Calculated properties

[DFT (LDA)] trigonal Co2Ga2Se5 (P-3m1), constrained to the Mn2Ga2Se5 lattice: magnetic moment = 0.07 μ_B/atom
[mBEEF] tetragonal CeScSi (I4/mmm) (remark: doubtful: the cell isn't fully relaxed): magnetic moment = 0.69 μ_B/atom
[SCAN+rVV10] orthorhombic CaEuFe4Si4 (Cmmm), -1% biaxial strain parallel to (010): magnetic moment = 1.07 μ_B/atom
[DFT (r2SCAN)] tetragonal Co6W (I4/mmm): magnetic moment = 1.53 μ_B/atom